Calculated properties

adsorbed C$_{2}$H$_{4}$ on Si(111):CH$_{3}$ with every surface Si site bearing one CH$_{3}$, not dissociated, surface concentration 0.87E14 cm-2 by HSE06-D3//r2SCAN+rVV10 (remark: not checked against measurements; at best metastable, as a reacted form is lower in r2SCAN+rVV10) => adsorption energy, defined as E(adsorbate/surface) − E(surface) − E(free adsorbate) -0.17 eV
Mo(NtBu)2(NMe2)2 adsorbed on Si0.5Ge0.5(100)-(2×1), with one H on each dimer atom, coverage 0.41 per nm², intact by r2SCAN+rVV10 (remark: not checked against measurements; one random arrangement of the alloy) => adsorption energy, defined as E(adsorbate/surface) − E(surface) − E(free adsorbate) -0.71 eV
GaEt3 adsorbed on β-Si3N4(0001) with 6.0 F and 6.0 NH per nm², not dissociated, surface concentration 0.67E14 cm-2 by r2SCAN+rVV10 (remark: not checked against measurements) => adsorption energy, defined as E(adsorbate/surface) − E(surface) − E(free adsorbate) -0.77 eV
acetylacetone (enol) adsorbed on bare bixbyite In2O3(111), coverage 0.56 per nm², intact by r2SCAN+rVV10 (remark: at best metastable, as a reacted form is lower in r2SCAN+rVV10) => adsorption energy, defined as E(adsorbate/surface) − E(surface) − E(free adsorbate) -1.83 eV
Mo((CH3)3CN)2(N(CH3)2)2 adsorbed on Mo(110) precovered with 9.1 H per nm², 1.75 nm² cell by rev-vdW-DF2 (remark: this method missed its lab check on clean surfaces) => energy of adsorption (negative = exothermic) -4.16 eV, change in E$_{ads}$ with respect to the pristine surface (positive = less strongly bound) 0.52 eV
HCl adsorbed on hydroxylated monoclinic HfO2(001), with 7.6 bridging OH per nm², coverage 0.95 per nm², intact by RPA@PBEsol//r2SCAN+rVV10 (remark: not checked against measurements; at best metastable, as a reacted form is lower in r2SCAN+rVV10) => adsorption energy, defined as E(adsorbate/surface) − E(surface) − E(free adsorbate) -0.18 eV
Y(EtCp)3 adsorbed on α-cristobalite SiO2(101) with 4.9 single silanols per nm², not dissociated, surface concentration 0.61E14 cm-2 by r2SCAN+rVV10 (remark: this method missed its lab check) => adsorption energy, defined as E(adsorbate/surface) − E(surface) − E(free adsorbate) -1.36 eV
tBuNH2 adsorbed on bare Cu(111), not dissociated, surface concentration 1.14E14 cm-2 by rev-vdW-DF2 (remark: the same calculation in r2SCAN+rVV10 missed its lab check) => adsorption energy, defined as E(adsorbate/surface) − E(surface) − E(free adsorbate) -0.91 eV
adsorption system of AlCl on hydroxylated Al$_{2}$O$_{3}$(0001) (α phase), 15.3 bridging OH nm^-2, not dissociated, surface concentration 0.73E14 cm-2 by rev-vdW-DF2//r2SCAN+rVV10 (remark: not checked against measurements; partly dissociated, with a bond stretched by over 18%) => adsorption energy, defined as E(adsorbate/surface) − E(surface) − E(free adsorbate) -1.12 eV
O$_{2}$ on the chlorinated rutile TiO$_{2}$(110) surface carrying 2.6 terminal and 2.6 bridging Cl atoms per nm², not dissociated, surface concentration 0.87E14 cm-2 by r2SCAN+rVV10 (remark: not checked against measurements; depends on the slab's thickness) => adsorption energy, defined as E(adsorbate/surface) − E(surface) − E(free adsorbate) -0.24 eV
GaEt3 adsorbed on a free monolayer of h-BN, not dissociated, surface concentration 0.74E14 cm-2 by r2SCAN+rVV10 (remark: not checked against measurements) => adsorption energy, defined as E(adsorbate/surface) − E(surface) − E(free adsorbate) -0.68 eV
2,2,6,6-tetramethyl-3,5-heptanedione (enol) adsorbed on TiN(111), with a full layer of O in the places of the next N, not dissociated, surface concentration 0.68E14 cm-2 by rev-vdW-DF2 (remark: not checked against measurements; an idealized termination; a bond of the surface opens) => adsorption energy, defined as E(adsorbate/surface) − E(surface) − E(free adsorbate) -1.17 eV